When BiKO2 [#15] (temperature: 300) is calculated with Boltzmann equation in PET-MAD, on a structure that the potential relaxed and DFT didn't, the average lattice thermal conductivity at 300 K from the Boltzmann transport equation with a machine-learned potential is 1.96 W/(m·K), the κL along the highest-κL direction (BTE, MLIP, 300 K) is 3.20 W/(m·K), the lowest directional lattice thermal conductivity at 300 K from the Boltzmann transport equation with a machine-learning interatomic potential is 1.06 W/(m·K), the κL,max/κL,min at 300 K (MLIP, BTE) is 3.01, the mean lattice contribution to the thermal conductivity at 300 K with all elements monoisotopic (Boltzmann equation, machine-learnt potential) is 1.96 W/(m·K) and the average phonon linewidth-to-frequency ratio at 300 K from the Boltzmann transport equation with a machine-learned interatomic potential is 5.0 %.
When Heusler InLuPd2 [#225] is calculated with GGA-PBEsol, the ΔEf is -0.85 eV per atom.
We ran r2SCAN+rVV10 on CdLiSb [#62] and found that its atomic volume is 23.9 Å³/atom.
When CdLi2S4Sn [#121] is calculated with HSE, the calculated minimum direct band gap is 2.99 eV. When CdLi2S4Sn (Pmn21) is measured, the optical gap is 3.26 eV (diffuse-reflectance spectroscopy).